First-principles data

When ordered Mg$_{0.5}$Zn$_{0.5}$S$_{0.75}$Te$_{0.25}$ in P3m1 is calculated with PET-MAD-S 1.6 (machine-learned potential), the volume is 23.4 Å³ per atom.
We ran PET-OMAD-S (machine-learned potential) on Ti2ZnAl3 in P63/mmc and found that its volume is 15.3 Å³ per atom.